With optB88-vdW on rev-vdW-DF2 geometries, we obtain for an ordered monolayer of the alkyne C10H18 (R-C≡CH → RCC* + ½ H2, R = octyl) on clean gold (111) surface (molecular coverage 4.58 nm⁻², 1 per periodic cell) (remark: this kind of calculation missed its lab check; such changes were mostly too negative; noisy by about 0.05 eV; without the herringbone reconstruction) a coating-induced work function change of -2.14 eV.
Calculations on an ordered monolayer of the sulfonic acid C10H5F17O3S (R-SO3H → RSO3* + ½ H2, R = 1H,1H,2H,2H-perfluorodecyl) on clean copper (111) surface (molecular coverage 2.6 nm⁻², 1 per periodic cell) with r²SCAN+rVV10 on rev-vdW-DF2 geometries (remark: this kind of calculation missed its lab check; such changes were mostly too negative) yield a coating-induced work function change of -0.35 eV.